[HSE06] SrLi2SiTe4 (#121), +0.8% biaxial strain in the (001) plane: lattice parameter a = 7.513 Å, lattice constant c = 8.561 Å, density = 4.398 g/cc, avg. NN distance rNN = 2.712 Å, distance from strontium to the closest atom in its first coordination shell = 3.521 Å, longest Sr bond length in the first coordination shell = 3.549 Å
[HSE06] ZrSnS3Te (#156) (remark: doubtful: it includes the strain energy of another functional's geometry): formation energy from the elements = -0.9 eV/atom
[HSE06] CaIn2PbIBr5 (#1): formation energy from the elements = -1.2 eV/atom
[MACE-MPA-0 (machine-learned potential)] Ag2BiGaS4 (#82) (remark: without LO-TO splitting): top zone-centre optical mode = 284 1/cm
[PBEsol+DMFT] TaPd2Al (#123): largest screened d-shell local moment in the paramagnetic phase = 0.011 μ_B, largest instantaneous d-electron local moment = 0.746 μ_B, quasiparticle mass renormalization = 1.010
[r2SCAN] MgZn3S3Se (#38) (remark: without LO-TO splitting): top zone-centre optical mode = 357 1/cm
[HSE06] Cu2GaBTe4 (#82), +1% uniaxial strain along [100]: computed direct band gap = 1.828 eV
[PBEsol] CoVO3 (#63) (remark: doubtful; without LO-TO splitting): top zone-centre optical mode = 914 1/cm
[r2SCAN+rVV10] Ti2SSe2Te (#156): mean atomic volume = 23 Å3/atom
[AM05] CaRu2SiP (#107), on the lattice of SrRu2SiP: N(E) within ~0.2 eV of EF = 0.509 states/eV per atom
[PBEsol] LiNa2BiCl6 (#146) (remark: without LO-TO splitting): top zone-centre optical mode = 252 1/cm
[r2SCAN] Li2InGaO4 (I-4): formation energy from the elements = -2.0 eV/atom